DFT results

## cubic ZnMgSi [F-43m]
PET-OMAD-S (machine-learned potential) results
bulk modulus B0: 74 GPa

## rhombohedral potassium peroxydicarbonate [R-3c]
DFT (PBEsol) results
bulk modulus B0: 17 GPa

## trigonal Bi2Ni2LaMg [P-3m1]
DFT (PBEsol) results
bulk modulus B0: 83 GPa

## orthorhombic Li5NaBr2I4 [Cmmm]
DFT (PBEsol) results
bulk modulus B0: 22 GPa